- ILiNi2O6 [R3, No. 146]: GGA-PBEsol formation energy -0.85 eV/atom
- PdO2F [C2221]: RPA@r²SCAN formation energy -0.39 eV/atom
- Mg2TaN3 [C2/c]: PET-MAD-S 1.6+D3(BJ) (machine-learned potential) formation energy -1.39 eV/atom
- LiBC4As4 [P-43m]: LDA (remark: doubtful: it includes the strain energy of another functional's geometry) formation energy 1.31 eV/atom
- AuPtRuV [Pmmm, No. 47]: WC (remark: doubtful: it includes the strain energy of another functional's geometry) formation energy -0.08 eV/atom
- ordered Na0.5Li0.5CsS [C2/m, No. 12]: GGA-PBEsol formation energy -0.99 eV/atom
- MgZrO3 [R-3]: GGA-PBEsol formation energy -3.15 eV/atom
- LiSbSr [P4/nmm, No. 129]: r²SCAN+D3(BJ) (remark: doubtful: it includes the strain energy of another functional's geometry) formation energy -1.14 eV/atom